monoclinic Rb2HgFeBr6 (No. 12) by r2SCAN+U+rVV10 → effective mass of electrons at an angle of 9° to the crystallographic a axis 0.36 m0, electron effective mass at 9° from the normal to the ab plane 0.43 m0, effective electron mass in the b direction 0.45 m0